According to r2SCAN+rVV10//rev-vdW-DF2, the reaction SiH2I2* → SiH2I* + I* on Si-terminated PtSi(011) (axes b < a < c) precovered with 17.7 Pt per nm² (1.58 nm² cell) (remark: the same calculation in rev-vdW-DF2 missed its lab check on clean surfaces' barriers; an adsorbed state may be short-lived; it may split as it lands; the saddle is mainly another motion than the bond's breaking; further bonds break past the saddle) has an activation barrier from the adsorbed reactant of 0.12 eV. According to DFT-HSE06, Mg on Ti's site next to a vacancy of O in tetragonal SrTiO3 (I4/mcm) (charge +1, spin 1/2, on the O site with 4 Sr and 2 Ti at a mean 2.49 Å, about C1 symmetry, nucleus: O with 2 Ti at 1.90 to 2.05 Å and 2 Sr at 2.62 to 2.68 Å, 2.85 Å from the atom with the most spin) (remark: this charge is never the stable one; some of the distortion may be the host's own) has a net p spin on the atom (in its PAW sphere) of 0.028 electrons. According to HISS, interstitial H near the interface of SiO2 on relaxed Si0.5Ge0.5(001) (8.6 Å into the Si0.5Ge0.5 from interface 1, bonded to 2 Si at charge +1, bonded to 1 Si at charge -1) (remark: one site in one model; a metastable level in HSE06; the same calculation in HSE06 missed its lab check) has a transition level above valence band of Si0.5Ge0.5 (+1/0) of 0.86 eV and a transition level above valence band of Si0.5Ge0.5 (0/-1) of 0.35 eV. At the HISS level, a copper atom occupying a boron lattice site in cubic AsB (F-43m) (net spin 1 μB at charge -1 and 0 μB at charge -2) (remark: this method missed its lab check) shows a transition level above valence band (-1/-2) of 1.12 eV and a transition level below conduction band (-1/-2) of 1.03 eV.